Simulation summary

optB88-vdW gives MnWB$_4$ [Immm] (remark: doubtful: it includes the strain energy of another functional's geometry) an alloy formation enthalpy from the P6/mmm parent compounds MnB$_2$ and WB$_2$ of -5.336 meV/atom. r²SCAN gives Mn$_3$WB$_8$ [Fmmm] (remark: doubtful: the cell and its end members may not have kept one structure) an alloy formation enthalpy from the P6/mmm parent compounds MnB$_2$ and WB$_2$ of -33.82 meV/atom.